Formula & Symmetry & System & Functional & Remark & Ionization energy [eV] \\
\hline
(201) alpha-strontium metatantalate surface & - & - & r2SCAN meta-GGA & - & 6.01 \\
(110) Tl2HgSiSe4 surface & I-42m & - & r2SCAN+rVV10 & - & 4.66 \\
(10-10) caesium magnesium chloride surface & P6_3/mmc & - & r2SCAN+rVV10 & - & 6.50 \\
(110) copper tetraborate surface & Cmcm & - & r2SCAN+U+rVV10 & - & 7.54 \\
Ca3N2 & Ia-3 & (111) surface & r2SCAN meta-GGA & - & 2.38 \\
(31-2) AsSe2 surface & C2/m & - & r2SCAN+D4 & - & 5.35 \\
(110) TiGe2O6 surface & P4_2/mnm & - & r2SCAN+rVV10 & - & 8.06 \\
vysotskite (PdS) & P42/m & (121) surface & r2SCAN meta-GGA & - & 5.78 \\
TmCuS2 & Pnma & (101) surface & r2SCAN meta-GGA & 4f levels left out & 5.04 \\
(110) chalcopyrite zinc germanium diarsenide surface & - & - & r2SCAN+rVV10 & - & 5.18 \\
Pb2HgO2(SO4) & P-1 & (001)-oriented surface & r2SCAN meta-GGA & - & 6.51 \\
(101) potassium strontium orthovanadate surface & Pnma & - & r2SCAN+rVV10 & - & 5.32 \\
Ba2MgAs2 (barium magnesium arsenide) & Ibam & (010)-oriented surface & r2SCAN meta-GGA & - & 2.84 \\
CuMg2IrO6 (copper magnesium iridium oxide) & P2_1/c & (111)-oriented surface & r2SCAN meta-GGA & - & 6.12 \\
BiNiO(AsO4) & P2_1/c & (101)-oriented surface & r2SCAN+U & - & 7.20 \\
(010) CaAsP2 surface & P-1 & - & r2SCAN meta-GGA & - & 3.80 \\